DFT results

At the r2SCAN level, an unsupported (110) film with a thickness of 0.4 nm, made of Rh [Fm3̄m, No. 225] (3 atomic layers, 300 K, current along [001]) (remark: not checked against measurements; magnetic here, unlike the bulk, perhaps spuriously; functionals differ widely on its moments) shows a G_ball/W (ΔE_F = -0.2 eV) of 7.32 G₀/nm, a G_ball/W (ΔE_F = -0.1 eV) of 8.06 G₀/nm, a G_ball/W (ΔE_F = +0.1 eV) of 7.71 G₀/nm and a G_ball/W (ΔE_F = +0.2 eV) of 8.01 G₀/nm.